First-principles data

MnSr₂O₃Br (space group #129); r2SCAN+U+rVV10; ε″ (interband, 3 eV): 0.33; ε″ (interband, 5 eV): 2.1